First-principles data

Q: What does r²SCAN with spin–orbit coupling give for LaAl(PO4)2 (P-3)?
A: The magnitude of the valence-band spin splitting is 0.00 meV, the valence-band spin-splitting coefficient α is 0.00 eV Å, the conduction-band spin splitting is 0.00 meV and the conduction band spin splitting parameter α_c is 0.00 eV Å.

Q: What does r²SCAN with spin–orbit coupling give for Sr2BiRhO6 (C2/m)?
A: The magnitude of the valence-band spin splitting is 0.00 meV, the valence-band spin-splitting coefficient α is 0.00 eV Å, the conduction-band spin splitting is 0.00 meV and the conduction band spin splitting parameter α_c is 0.00 eV Å.

Task: estimate the r²SCAN with spin–orbit coupling result for BaIn2Te4 (I422).
Answer: magnitude of the valence-band spin splitting 0.00 meV, valence-band spin-splitting coefficient α 0.08 eV Å and conduction-band spin splitting 0.00 meV

Task: estimate the r²SCAN with spin–orbit coupling result for Fr2TaSCl5 (I4mm).
Answer: magnitude of the valence-band spin splitting 0.00 meV and conduction-band spin splitting 0.00 meV

Q: What does r²SCAN with spin–orbit coupling give for C19H38O7 (P1)?
A: The magnitude of the valence-band spin splitting is 0.00 meV and the conduction-band spin splitting is 0.00 meV.

Q: What does r²SCAN with spin–orbit coupling give for Cs2Se3 (Cmc21)?
A: The magnitude of the valence-band spin splitting is 17 meV and the conduction-band spin splitting is 2 meV.

Task: estimate the r²SCAN with spin–orbit coupling result for Sr3MgRe2N6 (P-3m1).
Answer: magnitude of the valence-band spin splitting 0.00 meV, valence-band spin-splitting coefficient α 0.00 eV Å, conduction-band spin splitting 0.00 meV and conduction band spin splitting parameter α_c 0.00 eV Å

Task: estimate the r²SCAN with spin–orbit coupling result for Li4PbTiO6 (C2).
Answer: magnitude of the valence-band spin splitting 21 meV and conduction-band spin splitting 0.00 meV

Task: estimate the r²SCAN with spin–orbit coupling result for Y2H4Se (R-3m).
Answer: magnitude of the valence-band spin splitting 0.00 meV, valence-band spin-splitting coefficient α 0.00 eV Å, conduction-band spin splitting 0.00 meV and conduction band spin splitting parameter α_c 0.00 eV Å

Task: estimate the r²SCAN with spin–orbit coupling result for Ca5SiO4(PO4)2 (P212121).
Answer: magnitude of the valence-band spin splitting 0.00 meV and conduction-band spin splitting 0.00 meV

Task: estimate the r²SCAN with spin–orbit coupling result for C24H32Lu2O22 (P-1).
Answer: magnitude of the valence-band spin splitting 0.00 meV, valence-band spin-splitting coefficient α 0.00 eV Å, conduction-band spin splitting 0.00 meV and conduction band spin splitting parameter α_c 0.00 eV Å

Q: What does r²SCAN with spin–orbit coupling give for Sr2SiO4 (P21/m)?
A: The magnitude of the valence-band spin splitting is 0.00 meV, the valence-band spin-splitting coefficient α is 0.00 eV Å, the conduction-band spin splitting is 0.00 meV and the conduction band spin splitting parameter α_c is 0.00 eV Å.

Q: What does r²SCAN with spin–orbit coupling give for C10H8F2O2 (P1)?
A: The magnitude of the valence-band spin splitting is 0.00 meV and the conduction-band spin splitting is 0.00 meV.

Task: estimate the r²SCAN with spin–orbit coupling result for C2H2K2N8O5 (Pnna).
Answer: magnitude of the valence-band spin splitting 0.00 meV, valence-band spin-splitting coefficient α 0.00 eV Å, conduction-band spin splitting 0.00 meV and conduction band spin splitting parameter α_c 0.00 eV Å

Task: estimate the r²SCAN with spin–orbit coupling result for NaAlTe2 (I4/mcm).
Answer: magnitude of the valence-band spin splitting 0.00 meV, valence-band spin-splitting coefficient α 0.00 eV Å, conduction-band spin splitting 0.00 meV and conduction band spin splitting parameter α_c 0.00 eV Å

Q: What does r²SCAN with spin–orbit coupling give for RaGeN2 (Cmce)?
A: The magnitude of the valence-band spin splitting is 0.00 meV, the valence-band spin-splitting coefficient α is 0.00 eV Å, the conduction-band spin splitting is 0.00 meV and the conduction band spin splitting parameter α_c is 0.00 eV Å.